[r2SCAN] N6Zr5 in C2/m, no. 12: volumetric mass density = 6.33 g/cm^3, energy relative to the most stable decomposition products = 28 meV atom⁻¹, cohesive energy = 7.03 eV atom⁻¹, electronic DOS g(EF) = 0.25 per eV per atom
[r2SCAN] Nb5Pt3O in P63/mcm: volumetric mass density = 12.69 g/cm^3, energy relative to the most stable decomposition products = 26 meV atom⁻¹, cohesive energy = 6.75 eV atom⁻¹, electronic DOS g(EF) = 0.74 per eV per atom
[r2SCAN+rVV10] C15 Al2Sc: volumetric mass density = 3.06 g/cm^3, energy relative to the most stable decomposition products = -51 meV atom⁻¹, cohesive energy = 4.43 eV atom⁻¹, electronic DOS g(EF) = 0.57 per eV per atom [lab value: density 3.017 g/cm³ (X-ray density)]
[r2SCAN+rVV10] Lu4O9Sr3 in R-3, no. 148: volumetric mass density = 7.54 g/cm^3, energy relative to the most stable decomposition products = 88 meV atom⁻¹, cohesive energy = 6.65 eV atom⁻¹
[r2SCAN] CeCuSn in P63/mmc, no. 194: volumetric mass density = 7.30 g/cm^3, energy relative to the most stable decomposition products = 9 meV atom⁻¹, cohesive energy = 4.31 eV atom⁻¹, electronic DOS g(EF) = 0.15 per eV per atom
[r2SCAN] ordered Hf0.875Ti0.125O2 in P1, no. 1: volumetric mass density = 9.78 g/cm^3, energy relative to the most stable decomposition products = 38 meV atom⁻¹, cohesive energy = 7.65 eV atom⁻¹
[optB86b-vdW] β-ClHfN: volumetric mass density = 7.41 g/cm^3, energy relative to the most stable decomposition products = -147 meV atom⁻¹
[r2SCAN] GaN3Y4 in P63/mmc, no. 194: volumetric mass density = 5.64 g/cm^3, energy relative to the most stable decomposition products = 83 meV atom⁻¹, cohesive energy = 5.79 eV atom⁻¹, electronic DOS g(EF) = 0.22 per eV per atom